formula; space group; case; method; result
silicon monotelluride (SiTe); R3̄m, No. 166; -; r2SCAN+rVV10; cell volume per atom 25.9 Å³ per atom
Ba₃Ga₈Sn₃; C2/m, No. 12; -; r²SCAN; D(EF) with spin-orbit interaction 0.33 per eV per atom
hexagonal ZrP; P63/mmc; -; r²SCAN; "C11 220 GPa; C12 93.5 GPa; C13 99.0 GPa; C33 263 GPa; C44 125 GPa"
CeCdBi₂; I4/mmm, No. 139; -; r2SCAN+rVV10; cell volume per atom 28.8 Å³ per atom
MnP₄O₁₂; C2/c, No. 15; -; r2SCAN+U; ΔHf -2.21 eV atom⁻¹
CeVO₄Cl; C2/m, No. 12; -; r²SCAN; energy spacing of the two uppermost valence bands 0.09 eV
HfVSi; Pnma, No. 62; -; r²SCAN; "interband imaginary permittivity ε″ at 0.5 eV 59; interband imaginary permittivity ε″ at 0.75 eV 36; interband imaginary permittivity ε″ at 1 eV 30; interband imaginary permittivity ε″ at 1.25 eV 28; interband imaginary permittivity ε″ at 1.5 eV 25; interband imaginary permittivity ε″ at 2 eV 21"
Pa2BrCl8; C2/m; -; r2SCAN+rVV10; magnetic moment per atom 0.09 μ_B/atom
InCrCl₃; Pm3̄m, No. 221; -; r2SCAN+U; site-projected magnetic moment of Cr 3.56 μ_B
Ta₅Ru₆In; P2/m, No. 10; -; r²SCAN; D(EF) with spin-orbit interaction 0.65 per eV per atom
FeIr₃Al₄; P4/mmm, No. 123; -; r²SCAN; "spectral reflectance R(λ) at 450 nm 41 %; spectral reflectance R(λ) at 550 nm 45 %; spectral reflectance R(λ) at 633 nm 46 %; spectral reflectance R(λ) at 650 nm 47 %"
Ba₂Ir₂In₃Sn; Cm, No. 8; -; r²SCAN; "number of electrons in occupied 5p states per In atom 2.3; mean energy of the filled indium 5p states measured from the Fermi level -2.78 eV; number of electrons in occupied 5s states per Sn atom 1.5; mean energy of the filled tin 5s states measured from the Fermi level -7.54 eV; number of electrons in occupied 5p states per Sn atom 2.9; mean energy of the filled tin 5p states measured from the Fermi level -2.97 eV"
Mn₃Ru₄Ga; Pmmm, No. 47; -; r2SCAN + spin-orbit coupling; "magnetocrystalline anisotropy K 1.63 MJ/m³; magnetic anisotropy ΔE 0.36 meV per magnetic atom; anisotropy field Ba 11 T; dimensionless magnetic hardness (κ) 3.79; theoretical limit of the magnetic energy product (BH)_max 28 kJ/m³; spin magnetisation 0.38 T"
NaLi₂CeSb₂; P3̄m1, No. 164; -; r2SCAN shifted to the HSE06 gap; "calculated excess of the optical onset over the energy gap 0.66 eV; direct optical absorption onset E_onset at 10 μm⁻¹ 1.49 eV; direct-transition absorption coefficient α(589 nm) 34 per μm; maximum theoretical PV efficiency for a 0.5-micrometer-thick absorber (direct absorption only) 13.9 %"
CuFe₂Ti₃(PO₄)₆; P1, No. 1; -; r2SCAN+U shifted to the HSE06 gap; "n(0) 1.83; high-frequency dielectric constant ε∞ 3.33; real part of the complex refractive index at 589 nm 1.88; birefringence in the long-wavelength limit 0.037; refractive-index anisotropy at 589 nm 0.043; direct optical absorption onset E_onset at 1 μm⁻¹ 3.03 eV"
Nb₆SnSb; Pm3̄, No. 200; recoil-free γ-ray resonance absorption by tin-119; r²SCAN; "Sn Mössbauer isomer shift with respect to CaSnO₃ or SnO₂ 1.38 mm/s; quadrupolar splitting for Sn 0.00 mm/s"